Calculated properties

SiH3Cl adsorbed on bare Ge(100) in the p(2×2) buckled-dimer reconstruction (1.28 nm² of surface per supercell) was studied in transition-state theory on r2SCAN+rVV10, where its activation energy for molecular desorption from the Arrhenius equation at 250 °C equals 0.34 eV, its log10 of the pre-exponential factor for molecular desorption in s⁻¹ at 250 °C equals 15.1, its base-10 logarithm of the rate constant for desorption of the intact molecule in s⁻¹ at 150 °C equals 11.0, its base-10 logarithm of the rate constant for desorption of the intact molecule in s⁻¹ at 250 °C equals 11.8, its base-10 logarithm of the rate constant for desorption of the intact molecule in s⁻¹ at 350 °C equals 12.3 and its base-10 logarithm of the rate constant for desorption of the intact molecule in s⁻¹ at 450 °C equals 12.7.
a free-standing Hf₀.₅Zr₀.₅O₂ slab (parent phase: tetragonal P42/nmc, orientation: (101), cation layers: 8) (indexed on a 3.6 × 3.6 × 5.2 Å cell, Hf and Zr in alternate planes, in-plane lattice relaxed, with areas as cut, bare) was studied in r2SCAN+rVV10 (remark: not checked against measurements), where its lower principal in-plane strain from the bulk's lattice (positive if tensile) equals -2.79 %, its higher principal in-plane strain from the bulk's lattice (positive if tensile) equals -1.71 % and its energy gained by relaxing the in-plane lattice equals 19.1 meV per cation.
Within rev-vdW-DF2, the reaction SiCl3I* → SiCl2I* + Cl* on Co/Si-terminated CoSi(100) (remark: this method missed its lab check; DFT didn't follow the whole path) is found to have an activation barrier relative to the adsorbed reactant of 0.19 eV and an E_a,app (from the gas-phase reactant) of -0.83 eV.
Within LAK on r2SCAN geometries, an O vacancy holding two H (charge +1; as H2; the missing O was bonded to 1 Ga and 2 Zn; nearest metals Ga at 1.8 Å, Zn at 2.6 Å, Zn at 2.8 Å, In at 3.1 Å and Ga at 3.7 Å) in amorphous InGaZnO4 of low density (4.75 g/cm³) (remark: not checked against measurements; a learned potential made the glass; the structure isn't a minimum in HSE06; this form is never the stable one in HSE06) is found to have a standard deviation of the full EPR spectrum due to In, Ga and H hyperfine splittings of 121.1 mT, a square root of the second central moment of the full EPR spectrum due to In, Ga and H hyperfine interactions without the nucleus contributing most of 3.9 mT and a spin participation number divided by the number of atoms in the cell (N ≈ 170) of 0.025.
The reaction SiHCl(g) + H* → SiH2Cl* (insertion in a surface bond) at a surface C atom at a step's edge on bilayer-stepped 4H-SiC(0001):H surface (slab model with a 2.62 nm² lateral cell) was studied in transition-state theory on HSE06-D3(BJ)//r2SCAN+rVV10 (remark: not checked against measurements), where its decadic logarithm of the rate per available site in 1/s, from the gas phase over the barrier, at 1 Torr and 1100 °C equals -0.9, its decadic logarithm of the rate per available site in 1/s, from the gas phase over the barrier, at 1 Torr and 1350 °C equals -0.3, its decadic logarithm of the rate per available site in 1/s, from the gas phase over the barrier, at 1 Torr and 1600 °C equals 0.1, its log10 of the surface reaction rate constant in s⁻¹, starting from the adsorbed state, at 1100 °C equals 7.1, its log10 of the surface reaction rate constant in s⁻¹, starting from the adsorbed state, at 1350 °C equals 8.0 and its log10 of the surface reaction rate constant in s⁻¹, starting from the adsorbed state, at 1600 °C equals 8.7.
Within r2SCAN ΔSCF on r2SCAN+rVV10 geometries, an F atom (bonded to W; accepting an H bond from O; one of 4 alike) of intact adsorbed WOF4 on hydroxyl-terminated α-Al₂O₃(0001) at a bridging OH coverage of 15.3 nm⁻² (adsorbate coverage of 0.73 per nm²) (remark: its lab check passed, but had no case like this; less sure, as electrons probably drifted into a level that the hole pulls down) is found to have a BE(F 1s) relative to E_vac of the surface prior to adsorption (single-line experimental calibration) of 690.87 eV.
La-doped polar orthorhombic ZrO₂ (Pca2₁) with La on 12.5% of cation sites and charge-compensating vacancies on 3.12% of O sites (stress-free, one Zr₂₈La₄O₆₂ SQS, monodomain, 1 = long axis, 3 = polarization direction with fluorite as the nonpolar reference) was studied in PBEsol (remark: not checked against measurements; the polar phase is strongly distorted; functionals disagree widely), where its d33 equals -0.5 pm/V and its d33,f (clamped film, along c) equals -0.88 pm/V.
the gas-phase dissociative electron attachment e⁻ + ZnEt2(PMe3) → ZnEt(PMe3)⁻ (as loosely held pieces) + C2H5 was studied in PBE0-D3(BJ)//ωB97X-D3(BJ) (remark: not checked against measurements), where its thermodynamic threshold energy at 0 K equals 2.11 eV.
an isolated neutral Ga–Tl atom pair (lowest state found, impact parameter b = 0, vs. E_cm) was studied in scalar-relativistic LDA (remark: not checked against measurements), where its distance of closest approach r_0 at E = 300 eV equals 0.921 Å, its distance of closest approach r_0 at E = 1000 eV equals 0.679 Å and its distance of closest approach r_0 at E = 3000 eV equals 0.501 Å.
Within r2SCAN, the Rh adatom on Al-terminated CsCl-type RhAl(111) (ideal cut, lowest-energy termination) (remark: not checked against measurements; this ideal face wouldn't be stable in equilibrium) is found to have an effective formation energy (stoichiometric bulk reference, 300 °C) of 0.28 eV.
The removal of one surface atom as AlCl3(g) on AlN(10-10), with one NH2 on each top Al and one H on each top N, after adsorbing 4.3 HCl per nm² (periodic surface cell, 0.93 nm² in area) was studied in rev-vdW-DF2//r2SCAN+rVV10 (remark: not checked against measurements; an upper bound), where its minimum removal energy over the sites sampled, any ligands coming from the surface equals 4.19 eV.
Within HSE06, an O vacancy in amorphous In-Ga-Zn oxide (In:Ga:Zn = 5:1:3) (168-atom sample no. 3, Fermi level at the conduction band minimum, against ½O2) (remark: a learned potential made the glass; not checked against measurements) is found to have a combined formation (lowest) and long-range migration energy, E_f + E_b, in the +2 charge state of 3.00 eV.